At the DFT (r2SCAN) level, PrRh6Ge4 (P-6m2) shows a formation energy of -0.77 eV/atom.
According to DFT (r2SCAN), CsCu3S3 (Cmcm) has a calculated band gap Eg of 0.00 eV.